r2SCAN+D3(BJ) gives Na3BSeS2 (C2/c) an electron effective mass of 1.36 electron masses.
PBEsol predicts that a neutral O interstitial in Al2CS (R3m) (28-atom cell) has a largest shift of a host atom of 0.526 Å.
PBE gives LaY₃Al₄O₁₂ (No. 229) (remark: doubtful: it includes the strain energy of another functional's geometry) an energy of mixing from LaAlO3 and YAlO3 in the Pm-3m structure of 2.959 meV/atom.
PBEsol predicts that the point defect V_N[0] in Mg₃NF₃ (No. 221) (supercell size: 28 atoms, reference: pure elements) has a formation energy of 6.0 eV.
PBE gives the (11-20) surface of Ti (P6/mmm) (11.3 Å film) a theoretical band gap of 0.0 eV. When bulk Ti (hexagonal) is measured, the band gap is 0 eV (a metal, no gap).
PBEsol predicts that AlIn₂Ga₂Sb₅ (No. 1) has a mean distance from Al to its 4 nearest neighbours of 2.674 Å.
r2SCAN gives MgZnCd2O4 (Cmc21) a hole mass (harmonic mean over directions) of 0.665 m_e and an energy of mixing from MgZn3O4 and MgCd3O4 in the Cmc21 structure of 5.834 meV/atom.
PBE+D3 predicts that the (0001) surface of InGaO3 (R-3) (4.7 Å film) has an ionization energy of 5.3 eV.